Simulation summary

At the r²SCAN level, the (10-14) surface of WFeN2 (P63/mmc, no. 194) (slab: large) shows an adsorption energy E_ads of H at the r2SCAN level of -1.07 eV, an adsorption energy E_ads of S at the r2SCAN level of -2.50 eV and a r2SCAN-calculated ΔΔE_ads(H − S) of 1.43 eV. According to r²SCAN, the (10-1) surface of Al7Pt4Y3 (C2/m, no. 12) has a surface energy γ of 1.51 J/m2.